Computed values

Crystal, Symmetry, Case, Functional, Remark, Lattice constant c [Å]
Pt2Si, P63/mmc, at 3 GPa, PBE, doubtful, 6.220